- CrNi₆Zn₃ (space group No. 11): r²SCAN mean Cr Bader volume 10.2 Å³, mean Ni Bader volume 11.8 Å³, mean Zn Bader volume 11.0 Å³
- C₁₀H₈HgI₂N₂S₂ (space group No. 15): r2SCAN+rVV10 mean N Bader volume 14.5 Å³, mean H Bader volume 6.8 Å³, mean Hg Bader volume 24.8 Å³, mean C Bader volume 10.4 Å³, mean S Bader volume 23.9 Å³, mean I Bader volume 52.6 Å³
- Ba2Pt2Sb (space group C2/c): r2SCAN+rVV10 mean Ba Bader volume 25.4 Å³, mean Pt Bader volume 26.7 Å³, mean Sb Bader volume 29.9 Å³
- CoNiO₆Te₂ (space group No. 5): r2SCAN+U mean Ni Bader volume 9.2 Å³, mean Co Bader volume 11.3 Å³, mean Te Bader volume 18.9 Å³, mean O Bader volume 14.2 Å³
- GaGe₃La₂Zn₄ (space group No. 115): r²SCAN mean La Bader volume 22.8 Å³, mean Zn Bader volume 15.8 Å³, mean Ga Bader volume 19.3 Å³, mean Ge Bader volume 22.8 Å³
- Ge₃InLa₉S₂₁ (space group No. 146): r²SCAN mean La Bader volume 20.9 Å³, mean In Bader volume 14.9 Å³, mean Ge Bader volume 12.0 Å³, mean S Bader volume 27.9 Å³
- NbVW₆ (space group No. 65): r²SCAN mean Nb Bader volume 13.4 Å³, mean V Bader volume 10.3 Å³, mean W Bader volume 17.1 Å³
- RbS₃V (space group No. 36): r2SCAN+rVV10 mean Rb Bader volume 26.6 Å³, mean V Bader volume 8.9 Å³, mean S Bader volume 29.6 Å³
- YZn₅ (space group No. 191): r²SCAN mean Y Bader volume 16.6 Å³, mean Zn Bader volume 17.2 Å³
- Cs₅FeO₄ (space group No. 14): r2SCAN+U+rVV10 mean Cs Bader volume 35.0 Å³, mean Fe Bader volume 9.8 Å³, mean O Bader volume 17.7 Å³
- Mn₂Ni₆O₁₈PbTe₃ (space group No. 176): r2SCAN+U mean Pb Bader volume 21.5 Å³, mean Ni Bader volume 8.6 Å³, mean Mn Bader volume 9.7 Å³, mean Te Bader volume 8.7 Å³, mean O Bader volume 11.8 Å³
- Mg8Rh2Bi3 (space group Cmmm): r²SCAN mean Mg Bader volume 8.2 Å³, mean Rh Bader volume 49.7 Å³, mean Bi Bader volume 44.8 Å³
- Ca3Pt2P4 (space group C2/m): r²SCAN mean Ca Bader volume 13.1 Å³, mean Pt Bader volume 25.5 Å³, mean P Bader volume 21.1 Å³
- C₅H₁₁CuNO₇S (space group No. 4): r2SCAN+rVV10 mean N Bader volume 9.7 Å³, mean H Bader volume 3.3 Å³, mean Cu Bader volume 9.5 Å³, mean C Bader volume 6.5 Å³, mean O Bader volume 16.7 Å³, mean S Bader volume 26.8 Å³
- V6O13 (space group Cm): r2SCAN+U mean V Bader volume 6.9 Å³, mean O Bader volume 13.3 Å³
- Fe4Co (space group I4/m): r²SCAN mean Fe Bader volume 11.5 Å³, mean Co Bader volume 11.9 Å³